[rev-vdW-DF2] reaction Ni(Cp)* + H* → Ni* + CpH* on Ni(111) (remark: the saddle is only one stage's, and another may be higher; DFT didn't follow the whole path): TS Ni···C distance (bond cleavage) = 1.95 Å, d(C–H) at the transition state for the incipient bond = 1.43 Å, imaginary frequency of the transition state (magnitude, rigid slab) = 874 cm-1, net Bader charge of the adsorbate at the transition state = -0.30 e, zero-point energy correction to the forward activation energy = -0.13 eV
[rev-vdW-DF2] Ni(CO)* → Ni* + CO* on the Si-terminated NiSi2(111) surface with 10.4 Si nm⁻² preadsorbed, slab area 1.15 × 10⁻¹⁴ cm² per cell (remark: the surface itself rearranges): TS Ni···C distance (bond cleavage) = 2.59 Å, imaginary frequency of the transition state (magnitude, rigid slab) = 59 cm-1, net Bader charge of the adsorbate at the transition state = -0.83 e, zero-point energy correction to the forward activation energy = -0.04 eV
[rev-vdW-DF2] decomposition of surface-bound Ni(CO)3 to surface-bound Ni(CO)2 and CO on aluminum-terminated Ni2Al3(10-11): TS Ni···C distance (bond cleavage) = 2.67 Å, imaginary frequency of the transition state (magnitude, rigid slab) = 115 cm-1, net Bader charge of the adsorbate at the transition state = -3.63 e, zero-point energy correction to the forward activation energy = -0.02 eV